DFT results

BN (F-43m, no. 216), complex of substitutional C on the N site and substitutional C on the N site (C_N–C_N), charge -1, spin 1/2, about C2v symmetry, nucleus: B with 3 N at 1.56 to 1.59 Å and 1 C at 1.61 Å, 1.61 Å from the atom with the most spin, mean of 2 alike
functional: DD-PBE0 on HSE06 geometries
isotropic hyperfine parameter a for ¹¹B: 40.9 MHz
axial part b of the boron-11 hyperfine tensor (where A∥ = a + 2b): 8.23 MHz
nuclear quadrupole coupling constant of ¹¹B: -0.88 MHz
integrated spin magnetization in the atom's Voronoi volume: 0.069 electrons